SevenNet-0 (machine-learned potential) run on IrRhSnTi (I4̄m2, no. 119) finished: shear modulus (Hill average) = 35.35 GPa, Young's modulus (Hill average) = 99.52 GPa, elastic constant C11 = 210.6 GPa, elastic constant C12 = 137.7 GPa, elastic constant C13 = 177.9 GPa, elastic constant C33 = 262.0 GPa
rVV10 run on TiZrSnSe6 (R3) finished: shear modulus (Hill average) = 14.75 GPa, Young's modulus (Hill average) = 38.90 GPa, elastic constant C11 = 81.94 GPa, elastic constant C12 = 33.03 GPa, elastic constant C13 = 20.70 GPa, elastic constant C33 = 37.90 GPa
SevenNet-0 (machine-learned potential) run on Ga5P4As (R3m) finished: shear modulus (Hill average) = 28.49 GPa, Young's modulus (Hill average) = 75.22 GPa, elastic constant C11 = 108.7 GPa, elastic constant C12 = 50.42 GPa, elastic constant C13 = 47.61 GPa, elastic constant C33 = 118.2 GPa
PBEsol run on Sn3ZnSeTe3 (Amm2) finished: shear modulus (Hill average) = 18.99 GPa, Young's modulus (Hill average) = 48.23 GPa, highest zone-centre vibration of the computed cell = 156.2 cm⁻¹, Poisson's ratio (Hill average) = 0.270, longitudinal speed of sound in a polycrystal = 3.100 km/s, transverse speed of sound in a polycrystal = 1.740 km/s
PBEsol run on In3BO3 (P63/m) finished: shear modulus (Hill average) = 9.32 GPa, Young's modulus (Hill average) = 20.90 GPa, elastic constant C11 = 34.12 GPa, elastic constant C12 = -16.13 GPa, elastic constant C13 = 14.29 GPa, elastic constant C33 = 26.79 GPa
MACE-MPA-0 (machine-learned potential) run on FeIrMnSn (Pmmm, no. 47) finished: shear modulus (Hill average) = 61.34 GPa, Young's modulus (Hill average) = 163.1 GPa, Poisson's ratio (Hill average) = 0.329, longitudinal speed of sound in a polycrystal = 4.545 km/s, transverse speed of sound in a polycrystal = 2.292 km/s, elastic Debye temperature = 310.3 K
PBEsol run on AsCa₄ClSe₂ (I4/mmm, no. 139) finished: shear modulus (Hill average) = 30.83 GPa, Young's modulus (Hill average) = 75.63 GPa, elastic constant C11 = 114.0 GPa, elastic constant C12 = 17.75 GPa, elastic constant C13 = 17.83 GPa
AM05 run on BiInS₂ (R3̄m, no. 166) finished: shear modulus (Hill average) = 24.30 GPa, Young's modulus (Hill average) = 61.54 GPa, elastic constant C11 = 84.54 GPa, elastic constant C12 = 25.12 GPa, elastic constant C13 = 32.81 GPa, elastic constant C33 = 51.89 GPa